α-W2PrLiO8 by DFT (r2SCAN) -> elastic constant (C45) 11.0 GPa, elastic constant (C46) -2.1 GPa, elastic constant (C56) 3.7 GPa